Computed values

According to DFT (r2SCAN), SnInRb (P4/nmm) has a density of 4.89 g/cm³, an energy above competing phases of 14 meV/atom, a cohesive energy of 2.45 eV/atom and a states at Fermi level of 0.24 per eV per atom.
According to r2SCAN+U, YMnO3 (R3) has a density of 5.51 g/cm³. When YMnO3 (hexagonal, P63cm) is measured, the density is 5.14 g/cm³ (single crystal).
At the DFT (PBE) level, ZnCuMn (Imma) shows a density of 7.47 g/cm³, an energy above competing phases of 101 meV/atom, a cohesive energy of 2.81 eV/atom and a states at Fermi level of 0.07 per eV per atom.
At the r2SCAN+rVV10 level, Ta<sub>2</sub>TiS<sub>6</sub> (P-31m) shows a net magnetic moment of 0.00 μB per atom.